Simulation summary

Crystal  Space group  Theory  Reflectivity at 450 nm [%]  Reflectivity at 550 nm [%]  Reflectivity at 633 nm [%]  Reflectivity at 650 nm [%]
ZrAgAu6  C2/m  r²SCAN  54  52  53  53
Pr$_{2}$Cu$_{2}$Cd  #12  r²SCAN  43  53  61  62
CaAgGa$_{4}$  #63  r²SCAN  70  73  72  73
PdAu$_{4}$In  #12  r²SCAN  54  57  67  68